Computed values

clean Ru(0001), reaction Ta(NMe2)5 → C10H29N5Ta* + H* (by C-H scission; Ta(NMe2)5 = pentakis(dimethylamido)tantalum) at a full inhibitor layer of aniline (bound by aniline → C6H6N* + ½ H2; 1.9 per nm²), lateral cell area 1.57 nm², under 10 Pa of gas; transition-state theory on optB88-vdW//r²SCAN+rVV10 (remark: not checked against measurements; a product has no bond to the surface, and might desorb; with estimated vibrations); log10 of the reverse rate constant in s⁻¹ (250 °C): 11.2
clean Cu(111), reaction Hf(NMe2)4 → C8H23HfN4* + H* (by C-H scission; Hf(NMe2)4 = tetrakis(dimethylamido)hafnium) at a full inhibitor layer of methanethiol (bound by MeSH → CH3S* + ½ H2; 6.1 per nm²), lateral cell area 1.48 nm², under 10 Pa of gas; transition-state theory on optB88-vdW//r²SCAN+rVV10 (remark: not checked against measurements; an unconfirmed saddle; other bonds change too; the inhibitors move aside, over an unknown barrier; with estimated vibrations); log10 of the reverse rate constant in s⁻¹ (250 °C): 3.8
bare TiN(100), reaction [C4H9S]* + RuO4 → [C4H9S]ORuO3* at a full inhibitor layer of butanethiol (bound by BuSH → C4H9S* + ½ H2; 5.6 per nm²), 1.78 nm² cell, gas at 10 Pa; transition-state theory on optB88-vdW//r²SCAN+rVV10 (remark: not checked against measurements; from a constrained structure, not a true saddle; other bonds change too; the reference layer relaxed to a lower form; the top may be a constrained point on the way into the layer; with estimated vibrations); log10 of the reverse rate constant in s⁻¹ (250 °C): -13.6
amorphous Al2O3 with 7.2 OH per nm², reaction O-H* + MoOCl4 → O-MoOCl3* + HCl at a full inhibitor layer of acetylacetone (enol) (bound by Hacac + OH* → C5H7O2* + H2O; 3.6 per nm²), less one molecule per cell,, 1.11 nm² cell, gas at 10 Pa; transition-state theory on HSE06-D3(BJ)//r²SCAN+rVV10 (remark: not checked against measurements; from a constrained structure, not a true saddle; one patch of a glass that a learned potential made; the slab has a lower form; with estimated vibrations); log10 of the reverse rate constant in s⁻¹ (400 °C): 8.7; log10 of the reaction probability per collision (400 °C): -0.3
bare W(110), reaction Mo(NtBu)2(NMe2)2 → Mo(NtBu)2(NMe2)* + NMe2* (Mo(NtBu)2(NMe2)2 = bis(tert-butylimido)bis(dimethylamido)molybdenum) at a full inhibitor layer of 3-hexyne (bound by hexyne → C6H9* + ½ H2; 3.4 per nm²), 1.48 nm² cell, gas at 10 Pa; transition-state theory on r²SCAN+rVV10 (remark: not checked against measurements; a higher saddle may lie on the way; a product has no bond to the surface, and might desorb; with estimated vibrations); log10 of the reverse rate constant in s⁻¹ (250 °C): 4.0
amorphous HfO2 with 6.7 OH per nm², reaction [C4H9S]* + Hf(MeCp)2Me2 → Me* + [C4H9S]Hf(MeCp)2Me (Hf(MeCp)2Me2 = dimethylbis(methylcyclopentadienyl)hafnium) at a full inhibitor layer of butanethiol (bound by BuSH + OH* → C4H9S* + H2O; 3.3 per nm²), 1.19 nm² cell, gas at 10 Pa; transition-state theory on rev-vdW-DF2//r²SCAN+rVV10 (remark: not checked against measurements; an unconfirmed saddle; in the adsorbed product the ligand only bridges to the surface; one patch of a glass that a learned potential made; with estimated vibrations); log10 of the reverse rate constant in s⁻¹ (250 °C): 11.9
clean Mo(110), reaction tBuCOOH → C5H9O* + O* + H* (in which further bonds part too; tBuCOOH = pivalic acid), lateral cell area 1.12 nm², under 10 Pa of gas; transition-state theory on rev-vdW-DF2//r²SCAN+rVV10 (remark: this method missed its lab check on sticking probabilities; other bonds change too); log10 of the reverse rate constant in s⁻¹ (250 °C): -14.3
amorphous Si3N4 with 4.3 NH2 and 4.3 NH per nm², carrying the product of N-H* + MoO2Br2 → N-MoO2Br* + HBr, reaction MoO2Br* + H2 → MoHO2* + HBr, 1.16 nm² cell, gas at 10 Pa; transition-state theory on rev-vdW-DF2//r²SCAN+rVV10 (remark: not checked against measurements; its edge-sharing tetrahedra may be unusually reactive; one patch of a glass that a learned potential made; the adsorbed by-product has given its proton to another atom; the precursor's own reaction is doubtful; the slab has a lower form); log10 of the reverse rate constant in s⁻¹ (250 °C): 8.2; Arrhenius activation energy of desorption of the gaseous product (250 °C): 0.59 eV; log10 of the rate constant of desorption of the gaseous product in s⁻¹ (250 °C): 9.8